Computed values

[CAM-B3LYP] pyrite-type manganese diselenide, at the r²SCAN equilibrium geometry: calculated minimum vertical gap between the valence and conduction bands = 4.69 eV
[HSE06 hybrid DFT] rocksalt silver chloride: total (electronic + ionic) dielectric constant = 14.3; vs measured: static permittivity = 12.3 (rock salt (B1), at 1 MHz)